First-principles data

At the PBEsol level, Mg-doped polar orthorhombic HfO$_{2}$ (Pca2₁) with Mg on 6.25% of cation sites and charge-compensating vacancies on 3.12% of O sites (ε$_{biax}$ = -2%, (111) film, one Hf$_{30}$Mg$_{2}$O$_{62}$ SQS, monodomain, axes: 1 long, 3 along P (P = 0 in fluorite)) (remark: not checked against measurements) shows a piezoelectric modulus d$_{33}$,f of a laterally clamped film along the surface normal of -2.89 pm/V.
At the PBEsol level, Ge/Ce co-substituted Pca2₁ ZrO$_{2}$ (Ge on 6.25% of cation sites, Ce on 6.25% of cation sites) (zero external stress, one Zr$_{28}$Ge$_{2}$Ce$_{2}$O$_{64}$ SQS supercell, one domain, index 1 for the long axis and 3 for the polar axis, pointing along P relative to fluorite) (remark: not checked against measurements) shows a d33,f (clamped film, along c) of -6.20 pm/V.
According to HSE06, wurtzite ZnS with Ca on 41.7% of the cation sites (stress-free, one quasi-random Zn28Ca20S48 cell, single domain) (remark: not checked against measurements) has a d33,f (clamped film, along c) of 22.67 pm/V.